Simulation summary

α-cristobalite SiO2(101) with 4.9 Q3 silanols (single Si-OH) per nm², reaction O-AlEt2* + H2O → O-AlEt(OH)* + C2H6 (co-reactant's ligand exchange; following O-H* + AlEt3 → O-AlEt2* + C2H6; the grafted Al is bonded to one O and one OH of the surface), A = 1.63 nm² per surface cell | transition-state theory on rev-vdW-DF2//r2SCAN+rVV10 (remark: r2SCAN+rVV10 missed its lab check on barriers) | common logarithm of the barrier-crossing frequency per free site, in s⁻¹, from the gas at 1 Torr and 200 °C 4.9 | common logarithm of the barrier-crossing frequency per free site, in s⁻¹, from the gas at 1 Torr and 300 °C 4.3 | common logarithm of the barrier-crossing frequency per free site, in s⁻¹, from the gas at 1 Torr and 400 °C 3.9 | base-10 logarithm of the rate constant (s⁻¹) at 100 °C, with the adsorbed state as the initial state 5.3 | base-10 logarithm of the rate constant (s⁻¹) at 200 °C, with the adsorbed state as the initial state 6.7 | base-10 logarithm of the rate constant (s⁻¹) at 300 °C, with the adsorbed state as the initial state 7.6
otherwise hydrogen-covered silicon (001)-(2×1) surface with SB steps in the rebonded configuration, reaction H2O(g) → OH* + H* (dissociative adsorption) at the two atoms of the upper terrace's last dimer (bare Si and bare Si), A = 4.73 nm² per surface cell | transition-state theory on HSE06-D3(BJ)//r2SCAN+rVV10 with a ωB97M-V cluster correction (remark: r2SCAN+rVV10 missed its lab check on barriers) | common logarithm of the barrier-crossing frequency per free site, in s⁻¹, from the gas at 1 Torr and 600 °C 4.8 | common logarithm of the barrier-crossing frequency per free site, in s⁻¹, from the gas at 1 Torr and 800 °C 4.4 | common logarithm of the barrier-crossing frequency per free site, in s⁻¹, from the gas at 1 Torr and 1000 °C 4.1 | base-10 logarithm of the rate constant (s⁻¹) at 400 °C, with the adsorbed state as the initial state 11.3 | base-10 logarithm of the rate constant (s⁻¹) at 600 °C, with the adsorbed state as the initial state 11.5 | base-10 logarithm of the rate constant (s⁻¹) at 800 °C, with the adsorbed state as the initial state 11.7